{"formula": "Co2Ni3Cu", "sg": "P-3m1", "case": "(0001) surface plane, 6.1 Å film", "xc": "r²SCAN+rVV10", "WF [eV]": 4.82}
{"formula": "Hf6CuZn5", "sg": "Immm", "case": "(001) surface plane, 6.9 Å film", "xc": "HSE06", "WF [eV]": 4.46}
{"formula": "Co2NiAl", "sg": "I-4m2", "case": "(100) surface, 9.1 Å film", "xc": "r²SCAN", "WF [eV]": 4.67}
{"formula": "LaNiAs2", "sg": "P4/nmm", "case": "(100) surface plane, 5.9 Å film", "xc": "mBEEF", "WF [eV]": 3.82}
{"formula": "V2Pd5", "sg": "C2/c", "case": "(001) surface plane, 3.5 Å film", "xc": "r²SCAN", "WF [eV]": 4.10}
{"formula": "Ru3Rh2CoAl6", "sg": "Immm", "case": "(001) surface plane, 18.8 Å film", "xc": "WC", "WF [eV]": 4.69}
{"formula": "RuAs3", "sg": "P-1", "case": "(001) surface plane, 19.3 Å film", "xc": "r²SCAN", "remark": "doubtful", "WF [eV]": 4.92}
{"formula": "SrAu2Sn2", "sg": "P21/m", "case": "(010) surface plane, 4.6 Å film", "xc": "HSE06", "WF [eV]": 3.49}
{"formula": "Ta2Al", "sg": "I4/mcm", "case": "(101) surface plane, 9.9 Å film", "xc": "r²SCAN+SOC", "WF [eV]": 4.19}
{"formula": "Bi2Se2Te", "case": "I on the Se site (6-fold site) in a sheet, 1 in 14", "xc": "LDA", "remark": "doubtful", "WF [eV]": 4.35}
{"formula": "La5NS4", "sg": "I4/mmm", "case": "(110) surface, 5.7 Å film", "xc": "PBEsol", "WF [eV]": 2.27}
{"formula": "BiSb3S3Te3", "case": "Mg on the Bi site in a sheet, 1 in 4", "xc": "PBEsol", "remark": "doubtful", "WF [eV]": 5.29}